{"compound": "Cd8Ru3Nb5O28", "space_group": "C2", "method": "DFT-r2SCAN", "energy of formation [eV/atom]": -1.9}
{"compound": "tetragonal W7Ge3", "space_group": "P4/nmm, tetragonal", "system": "non-spin-polarized", "method": "DFT-r2SCAN", "energy of formation [eV/atom]": 0.1}
{"compound": "monoclinic Y2BiNiO6", "space_group": "P2_1, monoclinic", "method": "r2SCAN+U+rVV10", "energy of formation [eV/atom]": -2.5}
{"compound": "triclinic GeB2Se5", "space_group": "P-1, triclinic", "method": "r2SCAN+rVV10", "energy of formation [eV/atom]": -0.2}
{"compound": "tetragonal V2(PO4)F", "space_group": "I4_1/amd, tetragonal", "method": "r2SCAN+U", "energy of formation [eV/atom]": -2.6}
{"compound": "cubic Fr2LiInCl6", "space_group": "Fm-3m, cubic", "method": "HSEsol", "energy of formation [eV/atom]": -1.8}
{"compound": "monoclinic TiIn2Ge", "space_group": "Pc, monoclinic", "method": "DFT-r2SCAN", "energy of formation [eV/atom]": -0.3}
{"compound": "monoclinic ZrAs2O5", "space_group": "P2_1/c, monoclinic", "method": "r2SCAN+rVV10", "energy of formation [eV/atom]": -2.2}
{"compound": "cubic Fe2CuGe", "space_group": "F-43m, cubic", "method": "DFT-r2SCAN", "energy of formation [eV/atom]": 0.1}
{"compound": "monoclinic Li3Pd12CuB2", "space_group": "Cm, monoclinic", "method": "DFT-r2SCAN", "energy of formation [eV/atom]": -0.3}
{"compound": "monoclinic NdFeC2", "space_group": "Cc, monoclinic", "method": "DFT-r2SCAN", "energy of formation [eV/atom]": -0.2}
{"compound": "monoclinic In3WN5", "space_group": "P2_1, monoclinic", "method": "DFT-r2SCAN", "energy of formation [eV/atom]": -0.1}
{"compound": "rhombohedral Sn3Sb2Te6", "space_group": "R-3m, rhombohedral", "method": "r2SCAN+rVV10", "energy of formation [eV/atom]": -0.2}
{"compound": "monoclinic TiMoO4F2", "space_group": "P2_1/m, monoclinic", "method": "r2SCAN+rVV10", "energy of formation [eV/atom]": -2.8}
{"compound": "Li2B2Se5", "space_group": "C2/c", "method": "DFT-r2SCAN", "energy of formation [eV/atom]": -0.6}
{"compound": "monoclinic CuRu2OI6", "space_group": "C2/m, monoclinic", "method": "r2SCAN+rVV10", "energy of formation [eV/atom]": -0.3}
{"compound": "NiGa3O3", "space_group": "P63/m", "method": "DFT-r2SCAN", "energy of formation [eV/atom]": -1.1}
{"compound": "orthorhombic AlMoO4", "space_group": "Cmmm, orthorhombic", "method": "DFT-r2SCAN", "energy of formation [eV/atom]": -2.6}
{"compound": "trigonal NaNiO2", "space_group": "P3_121, trigonal", "method": "DFT-HSE06", "energy of formation [eV/atom]": -1.2}
{"compound": "orthorhombic Zn2Sb2O5", "space_group": "Pbam, orthorhombic", "system": "non-spin-polarized", "method": "r2SCAN+U+rVV10", "energy of formation [eV/atom]": -1.5}
{"compound": "orthorhombic BaMg2Te3", "space_group": "Cmcm, orthorhombic", "method": "DFT-r2SCAN", "energy of formation [eV/atom]": -1.4}
{"compound": "hexagonal Ti2Nb3Se6", "space_group": "P6_3/mcm, hexagonal", "method": "vdW-DF3-opt2", "energy of formation [eV/atom]": -0.9}
{"compound": "tetragonal CrNiAg2", "space_group": "I4/mmm, tetragonal", "method": "DFT-r2SCAN", "energy of formation [eV/atom]": 0.2}
{"compound": "tetragonal NbVCo", "space_group": "P4_122, tetragonal", "method": "DFT-PBEsol", "energy of formation [eV/atom]": -0.2}
{"compound": "orthorhombic Mg2SbI", "space_group": "Cmcm, orthorhombic", "method": "r2SCAN+rVV10", "energy of formation [eV/atom]": -0.7}
{"compound": "YGeO3", "space_group": "P21/c", "method": "DFT-r2SCAN", "energy of formation [eV/atom]": -2.8}
{"compound": "triclinic SrO2", "space_group": "P1, triclinic", "method": "r2SCANh", "energy of formation [eV/atom]": -1.8, "observed": "SrO2 (I4/mmm): formation enthalpy = -633.4 kJ/mol (298 K)"}
{"compound": "Ba2Mn3Sb2O2", "space_group": "I4/mmm", "method": "DFT-r2SCAN", "energy of formation [eV/atom]": -1.5}
{"compound": "monoclinic BaAlSn3", "space_group": "Cm, monoclinic", "method": "DFT-r2SCAN", "energy of formation [eV/atom]": -0.4}
{"compound": "trigonal Ni3In2Bi5", "space_group": "P-3m1, trigonal", "method": "r2SCAN+rVV10", "energy of formation [eV/atom]": 0.0}
{"compound": "monoclinic Pb2TiReO6", "space_group": "C2/m, monoclinic", "method": "DFT-HSE06", "energy of formation [eV/atom]": -1.8}
{"compound": "tetragonal TiCr2In", "space_group": "P4/nmm, tetragonal", "method": "DFT-r2SCAN", "energy of formation [eV/atom]": 0.0}